mBJ gives CdZnO2 (R3m, no. 160) a computed Eg of 1.7 eV. GGA-PBEsol gives Nb3ZrO8 (Cmmm, no. 65) (+1.2% (010) biaxial strain) a mean atomic volume of 10 Å³/atom. PET-OMat-S (machine-learned potential) gives Mn2ZrTiO6 (R3, no. 146) (ε = +1.5% along [1-100], all other strain components zero) an E_strained − E_unstrained of 2.230 meV/atom and a uniaxial tensile stress (negative in compression) of 3.912 GPa. SevenNet-0 (machine-learned potential) predicts that Cd4SSeTe2 (C2/m, no. 12) has a wavenumber of the lowest-lying optical phonon at the Brillouin zone centre (negative if imaginary) of -47.48 1/cm.